Computed values

r2SCAN+rVV10 gives Cu2MgSnTe4 in I-4 a formation energy of -0.4 eV per atom. r2SCAN+rVV10 gives KRuP in P4/nmm a formation energy of -0.6 eV per atom. r2SCAN meta-GGA gives La2Ru in Pnma a formation energy of -0.3 eV per atom. r2SCAN+rVV10 gives Cs2LiBr3 in Cmcm a formation energy of -1.9 eV per atom.